Computed values

| Crystal | Case | Functional | Remark | H trapping energy relative to the H interstitial 9.1 Å into InP (positive = bound), EF at the gap center of InP [eV] | Energy to release H into an interstitial site 9.1 Å into InP, Fermi level at the InP conduction-band minimum [eV] |
|---|---|---|---|---|---|
| •In≡P2O dangling bond with an added H, near the Al2O3/InP(001) interface with In termination | in InP, 0.3 Å from the lower cation-terminated InP(001)/Al2O3 interface (no. 2) | hybrid DFT (HSE06) | one site in one model; the defect moves or rebonds away from this site; a lower structure may be missing; not checked against measurements | 0.23 | 1.46 |